Task: estimate the HSE06 result for the silicon–tellurium complex (Si_Ga–Te_P) in GaP (charge +1, spin 1/2, about C3v symmetry, nucleus: P with 4 Ga at 2.36 Å, 5.52 Å from the atom with the most spin, mean of 3 alike) (remark: this charge is never the stable one; the isotropic part lacks core polarization).
Answer: principal ³¹P hyperfine value (smallest in size) 40.6 MHz, principal ³¹P hyperfine value (middle in size) 40.8 MHz and principal ³¹P hyperfine value (largest in size) 50.5 MHz